Simulation summary

SevenNet-l3i5 (machine-learned potential) run on ZrTiClF5 (I4mm) (remark: not the ground state) finished: highest zone-center phonon frequency of the computed cell = 455.7 1/cm
r2SCAN run on Al2In2N2PAs (P1) finished: highest zone-center phonon frequency of the computed cell = 676.3 1/cm, energy of mixing ΔE_mix (reference states: In4N2PAs and Al4N2PAs, both in space group I-4) = -14.62 meV/atom
r²SCAN+rVV10 run on ZnGa2S4 (C2/m) finished: highest zone-center phonon frequency of the computed cell = 469.6 1/cm
r2SCAN run on K4Li4SeSTe2 (I4mm) finished: highest zone-center phonon frequency of the computed cell = 389.1 1/cm, energy of mixing ΔE_mix (reference states: K2Li2SeTe and K2Li2STe, both in space group P4mm) = -0.079 meV/atom